Task: estimate the PBE result for Hf8C5 (R-3m) (constrained to the Ti8C5 lattice).
Answer: nearest-neighbor distance averaged over all atoms 2.159 Å and mean radius of the first coordination shell around the hafnium site 2.160 Å

Q: What does rVV10 give for TiSSe (P3m1) (constrained to the HfSSe lattice)?
A: The nearest-neighbor distance averaged over all atoms is 2.542 Å and the mean distance between the titanium site and the 6 closest atoms is 2.572 Å.

Q: What does PBEsol give for w-BN (+3% strain along [11-20], no Poisson relaxation)?
A: The nearest-neighbor distance averaged over all atoms is 1.564 Å, the shortest bond length from B to its first coordination sphere is 1.564 Å and the longest B bond length in the first coordination shell is 1.589 Å.

Q: What does PBE give for WGeSi (I4mm) ((001)-plane biaxial strain: +1.5%, cell clamped out of plane)?
A: The nearest-neighbor distance averaged over all atoms is 2.653 Å, the shortest bond length from W to its first coordination sphere is 2.679 Å and the longest W bond length in the first coordination shell is 2.764 Å.